Calculated properties

crystal & symmetry & system & theory & remark & Voronoi spin population of the atom [electrons] & spin-up minus spin-down s occupation in the atom's PAW sphere [electrons] & atomic p spin population ρ$_p$ (PAW sphere) [electrons] & d-orbital spin population in the atom's PAW sphere [electrons] \\
\hline
4H-SiC & - & As$_{\mathrm{Si}}$-Mg$_{\mathrm{Si}}$ associate, 4H polytype, charge +1, spin 1, on the hexagonal site of Si and the quasi-cubic site of Si, about Cs symmetry, nucleus: Si with 4 C at 1.86 to 1.90 Å, 1.86 Å from the atom with the most spin & HSE06 hybrid DFT & - & 0.003 & -0.003 & -0.008 & 0.011 \\
HfO$_2$ & No. 29 & N$_{\mathrm{O}}$-N$_{\mathrm{O}}$ associate, charge +1, spin 1/2, on the O site with 3 Hf at a mean 2.10 Å and the O site with 3 Hf at a mean 2.10 Å, about C1 symmetry, nucleus: Hf with 6 O at 2.10 to 2.31 Å and 1 N at 2.17 Å, 3.04 Å from the atom with the most spin & HSE06 hybrid DFT & the electron may be partly the host's own & 0.033 & 0.002 & 0.004 & 0.027 \\